Simulation summary

AlGa2InP3Sb [Cm] by AM05 (remark: doubtful: it includes the strain energy of another functional's geometry) -> ΔH_mix relative to In3AlP3Sb (R3m) and Ga3AlP3Sb (R3m) 12.51 meV/atom